HSE06 gives Ac2H4S2Sr (I4/mmm, No. 139) an energy of formation of -1.36 eV/atom.
PBEsol predicts that BiNa3O4 (P2/c, No. 13) has an energy of formation of -1.45 eV/atom. As measured, it has a formation enthalpy of -291 kcal/mol (298 K).
SevenNet-l3i5 (machine-learned potential) gives Ga4InSb5 (Imm2, No. 44) an energy of formation of -0.13 eV/atom.
vdW-DF2 predicts that a two-dimensional structure of RuS (P4/nmm, No. 129) (1-layer) has an energy of formation of -0.33 eV/atom.